First-principles data

formula  space group  case  theory  remark  result
(11-20)-oriented δ-Al3Ni2 surface  -  8.0 Å thin film  HSE06 hybrid DFT  -  calculated band-gap energy 0.00 eV
Ce2Pd2Pb  P4/mbm  (100) surface, 7.8 Å film  r2SCAN+SOC  doubtful: it includes the strain energy of another functional's geometry  E_surf 1.31 J m-2